Crystal, Symmetry, Method, ρ × λ (worst axis) [×10⁻¹⁶ Ω m²]
MgZnAl14, Amm2, r2SCAN, 8.12
BaPd3Zn2, P6/mmm, r2SCAN, 28.4
Y2Pt4CuSi3, P-4m2, r2SCAN, 35.0
Ca3Rh4Ge4, Immm, r2SCAN, 40.2